First-principles data

r2SCAN run on InAl3P4 (P-43m), Fe on Al's site, an ordered alloy finished: unpaired-spin count for q = +1 = 4, unpaired-spin count for q = 0 = 5, unpaired-spin count for q = -1 = 4, Fe local moment for q = +1 (PAW sphere) = 3.26 μ_B, Fe local moment for q = 0 (PAW sphere) = 3.62 μ_B, Fe local moment for q = -1 (PAW sphere) = 3.25 μ_B
LDA on r2SCAN+rVV10 geometries run on freestanding Al2O3 thin film with (001) surfaces and 6 cation layers derived from the bulk θ structure (C2/m), 2×1 slab supercell, top and bottom each binding 2 HF per 34 Å² cell, (hkl) in the 11.8 × 2.9 × 5.6 Å setting (remark: not checked against measurements) finished: integral adsorption energy per HF, starting from the uncovered film (negative for exothermic uptake) = -3.231 eV
transition-state theory on RPBE with PBEsol's prefactor run on one Sn adatom at the A step of Rh(111), the step with a square microfacet (remark: the same calculation in r2SCAN+rVV10 missed its lab check on barriers) finished: k_terrace per path for hopping (T = 25 °C) = 1.8e+10 s⁻¹, k_terrace per path for hopping (T = 100 °C) = 4.5e+10 s⁻¹
RPBE//rev-vdW-DF2 run on the reaction Ta(CH3O)4(NH3)* → Ta(CH3OH)(CH3O)3(NH2)* on N-terminated ε-TaN(10-11) finished: activation energy (Ea) relative to the adsorbed reactant state = 0.95 eV
r2SCAN run on amorphous Ga-Zn-O with Ga:Zn = 1:1, O atom (neighbours Ga at 1.83 Å (which has 4 O), Ga at 1.84 Å (4 O), Ga at 1.93 Å (4 O); 3.35 Å from the defect) at an O vacancy holding one H (charge +1; as H on metal; the missing O was bonded to 1 Ga and 2 Zn; nearest metals Zn at 1.7 Å, Zn at 2.0 Å, Ga at 2.9 Å, Ga at 3.0 Å and Ga at 3.4 Å) (remark: such values missed their lab check; a learned potential made the glass) finished: nuclear quadrupole coupling constant C_Q of ¹⁷O = 4.21 MHz, EFG asymmetry parameter η = 0.17
HISS + one-dimensional multiphonon theory with HSE06 coupling run on GaN (gallium(III) nitride), F_N–Sc_Ga pair, μ_tot(q = +2) = 0 μB, μ_tot(q = +1) = 1 μB (remark: one charge is never the lowest (negative U); one vibration describes it poorly; from an extrapolated curve; such values missed their lab check badly, and real capture can be far faster) finished: electron-capture cross section of the +2 charge state at room temperature, direct multiphonon process = 1.5e-13 cm²
r2SCAN with a full core hole run on amorphous In-Ga-O with In:Ga = 1:1, O atom (neighbours Ga at 1.87 Å (which has 4 O), In at 2.00 Å (4 O), In at 2.25 Å (5 O); 2.16 Å from the defect) at an O vacancy (charge +2; the missing O was bonded to 3 In and 1 Ga; nearest metals In at 2.3 Å, Ga at 2.4 Å, In at 2.6 Å, In at 2.8 Å and In at 3.8 Å), broadening = 1 eV, energy calibrated to expt. ZnO peak (remark: not checked against measurements; a learned potential made the glass) finished: O K-edge σ_abs at peak 1 of 5 = 0.32 Mb, σ_abs at O K-edge peak 2 of 5 = 0.86 Mb, absolute height of the 3rd of 5 oxygen K-edge absorption peaks = 0.91 Mb, photoabsorption cross-section σ at O K-edge peak 4 of 5 = 0.67 Mb, photoabsorption cross-section σ at O K-edge peak 5 of 5 = 0.39 Mb
harmonic transition-state theory on rev-vdW-DF2 run on the reaction Al(CH3)2Cl* → Al(CH3)2* + Cl* on Al/Ir-terminated IrAl(110) precovered with 2.9 PF3 per nm², 1.02 nm² cell (remark: this method missed its lab check on clean surfaces' barriers; a bond is so stretched that an adsorbate may be little more than its pieces; it may split as it lands; no saddle was found on the path; may be too fast, as any rise to the separated fragments isn't counted) finished: log10 of the forward rate constant in s⁻¹ at 200 °C = 9.2, log10 of the forward rate constant in s⁻¹ at 300 °C = 10.0, log10 of the forward rate constant in s⁻¹ at 400 °C = 10.6
HSE06 run on cubic Al4Sb3As (#215), point defect P_i, ordered phase of the alloy (remark: a lower state may be missing; spin-orbit coupling matters here, and is left out; this method missed its lab check) finished: (1+/1−) CTL above the VBM = 0.59 eV, (1+/1−) CTL below the CBM = 0.84 eV
harmonic transition-state theory on optB88-vdW//rev-vdW-DF2 run on reaction Ru(C6H6)(tmm)* → Ru(CH2C(CH)CH2)(C6H6)* + H* on Ru(0001) precovered with 7.5 CO per nm², 1.59 nm² cell, tmm: trimethylenemethane (remark: the same calculation in rev-vdW-DF2 missed its lab check on clean surfaces' barriers; any barrier to entering the layer is left out; may be too fast, as any rise to the separated fragments isn't counted) finished: log₁₀ of the reaction probability per gas-surface collision at 300 °C, without blocking by the layer = 0.0
ωB97X-D3(BJ) run on silyl-transfer reaction SnCl2 + Si2Cl6 → Sn(SiCl3)Cl + SiCl4 in the gas phase finished: Sn-Si distance (new bond, first product) = 2.61 Å, Mayer bond order of the first product's new tin–silicon bond = 0.89, charge on Sn in the first product from Hirshfeld population analysis = 0.38 e, length of the newly formed Si–Cl bond in the second product = 2.02 Å, second-product Mayer bond order for the newly created Si–Cl bond = 1.25, q_Hirshfeld(Si) in product 2 = 0.34 e
optB88-vdW//rev-vdW-DF2 run on CH2CCH/Pt(111) (remark: the same calculation in rev-vdW-DF2 missed its lab check) finished: E_f (vs. CH4(g), H2(g)) = 2.87 eV
r2SCAN+rVV10 run on O-vacancy defect near the interface between Si4O5N2 and Si(001), 0.3 Å into the amorphous Si4O5N2 from interface 1, total charge 0, reaction: Si-Si + H2S → Si-SH + H-Si (remark: one path at one site in one model; not checked against measurements) finished: EIS relative to neutral site + H2S(g) = -0.40 eV, ETS relative to neutral site + H2S(g) = 1.77 eV, ΔEFS vs. neutral site + H2S(g) = -0.42 eV
PBEsol ΔSCF on r2SCAN+rVV10 geometries run on bare (110)-oriented tantalum surface, surface Ta atom (bonded to 10 Ta, and to N of the adsorbate; 0.1 Å above the adsorbate-free surface's top heavy atom) beside intact adsorbed aniline, at a coverage of 0.81/nm² (remark: its lab check passed, but had no case like this) finished: Ta 4f7/2 BE (vs. EF, one-point calibration to experiment) = 22.14 eV, ΔBE(Ta 4f7/2) vs. the substrate peak = 0.58 eV
PBEsol run on perovskite BaTiO3 with 2 Ba replaced by La and 2 Ti by Ga in a supercell of 8 formula units, single quasirandom supercell with Cm symmetry at zero stress (remark: not checked against measurements) finished: frequency of the lowest optical mode at Γ in the 40-atom cell without LO-TO splitting = 65 cm⁻¹, highest optical phonon frequency at q = 0 (40-atom cell, no non-analytical correction) = 782 cm⁻¹
r2SCAN ΔSCF run on amorphous In-Ga oxide (In:Ga = 3:1), In atom (neighbours O at 2.07, 2.09, 2.11 and 2.12 Å; nearest metal In at 3.11 Å; 2.48 Å from the defect) at an O vacancy (charge +2; the missing O was bonded to 3 In; nearest metals In at 2.5 Å, In at 2.6 Å, In at 2.9 Å, Ga at 3.1 Å and In at 3.2 Å) (remark: not checked against measurements; a learned potential made the glass; includes a lasting rearrangement of the glass; without the cell's charged background, about 0.2 eV higher per unit of positive charge) finished: In 3d binding energy relative to the average for indium in the defect-free film = 0.73 eV
HSE06 run on tetragonal rutile stannic oxide, point defect Ni_Sn, charge -2, spin 1, about D2h symmetry, nucleus: O with 2 Sn at 1.99 to 2.01 Å and 1 Ni at 2.09 Å, 2.09 Å from the atom with the most spin, mean of 4 alike finished: ¹⁷O isotropic hyperfine coupling constant = -22.4 MHz, axial component of the ¹⁷O hyperfine tensor, (A∥ − A_iso)/2 = -3.62 MHz, ¹⁷O quadrupole coupling constant = 6.18 MHz, EFG asymmetry parameter η = 0.78, Voronoi atomic spin population ρ = 0.034 electrons, net s-electron spin within the atom's projector augmented-wave sphere = 0.005 electrons
DD-r2SCAN run on cubic Y2O3 (Ia-3), Si on Y's site, on the Y site with 6 O neighbours at a mean 2.28 Å, net spin 0 μB at charge -1 and 1 μB at charge -2, in a metastable form at charge -2 (remark: it has rearranged away from the named sites; the host also self-traps holes; such values missed their lab check) finished: photoluminescence linewidth at 0 K for recombination of a valence-band hole with the defect in charge state -2 = 0.56 eV
ωB97M-V/SMD//B3LYP-D4 run on Si–Si bond-breaking reaction of NH4⁺/F⁻ with SiH(OH)2-SiH3, a cluster model for silicon, in water, microsolvated by 3 additional H2O, c(preassociated etchant) = 1 mol/L, associative path (remark: this method missed its lab check) finished: gas-phase electronic contribution to the activation free energy at 25 °C = -6.5 kJ mol⁻¹, continuum solvation contribution to the Gibbs energy of activation at 25 °C = -9.5 kJ mol⁻¹, ΔZPE‡ at 25 °C = 8.8 kJ mol⁻¹, thermal correction to ΔH‡ at 25 °C (ZPE not included) = -1.0 kJ mol⁻¹, −TΔ‡S (25 °C) = 53.7 kJ mol⁻¹
PBEsol run on single adatom of Hf on a one-layer-thick MoSe2 sheet (remark: the same calculation in r2SCAN+rVV10 missed its lab check on metal adatoms; the adatom is metastable, as it's lower once it enters or rearranges the surface; functionals disagree on its spin) finished: atomic adsorption energy with respect to the isolated atom (negative means binding) = -2.552 eV
r2SCAN+rVV10 run on HBr adsorbed on bare Ni(100), coverage 1.04 per nm², intact (remark: at best metastable, as a reacted form is lower in r2SCAN+rVV10) finished: Bader charge on the adsorbate (net, positive for electron loss) = 0.06 e, Φ(with adsorbate) − Φ(without adsorbate) = -0.56 eV, absolute value of the Hirshfeld magnetic moment on the adsorbate = 0.00 μ_B
LAK on r2SCAN geometries run on amorphous Ga-Zn-O with Ga:Zn = 5:1, Ga atom (bonded to 4 O; to 5 O without the defect; 2.44 Å from the defect) at an O vacancy (charge +2; the missing O was bonded to 2 Ga and 1 Zn; nearest metals Zn at 2.2 Å, Ga at 2.4 Å, Ga at 2.9 Å, Zn at 3.3 Å and Ga at 3.3 Å) (remark: such values missed their lab check; a learned potential made the glass; includes a lasting rearrangement of the glass) finished: nuclear quadrupole coupling constant C_Q of ⁷¹Ga = 16.1 MHz
DD-PBE0 on HSE06 geometries run on rutile germania (#136), F_O–Va_O pair, charge 0, spin 1/2, about C2v symmetry, nucleus: Ge with 4 O at 1.87 to 1.99 Å, with the most spin, mean of 2 alike (remark: the isotropic part lacks core polarization) finished: a_iso(⁷³Ge) = -838 MHz, anisotropic ⁷³Ge hyperfine coupling constant b (A∥ = a + 2b) = -4.44 MHz
ωB97X-D3(BJ) run on the gas-phase ligand exchange Ta(CH3)3Cl2 + SiH3N(CH3)2 → Ta(N(CH3)2)(CH3)2Cl2 + SiH3CH3 finished: Ta-N distance (new bond, first product) = 1.92 Å, Mayer bond order of the first product's new tantalum–nitrogen bond = 1.28, charge on Ta in the first product from Hirshfeld population analysis = 0.65 e, length of the newly formed Si–C bond in the second product = 1.87 Å, second-product Mayer bond order for the newly created Si–C bond = 1.10, q_Hirshfeld(Si) in product 2 = 0.31 e